| formula | system | functional | remark | ¹⁷O quadrupole coupling constant (C_Q) [MHz] | EFG asymmetry parameter η |
|---|---|---|---|---|---|
| am-InGaZnO4 | O atom (bonded to 2 In and 1 Zn; 2.89 Å from the defect) at an O vacancy holding one H (charge -1; as H on metal; the missing O was bonded to 3 In and 1 Ga; nearest metals In at 1.6 Å, In at 1.8 Å, In at 2.2 Å, Zn at 3.5 Å and Ga at 3.6 Å) | r2SCAN meta-GGA | such values missed their lab check; a learned potential made the glass; metals trap two of the electrons, and in HSE06 such forms are almost never as stable as charge +1 | 5.07 | 0.56 |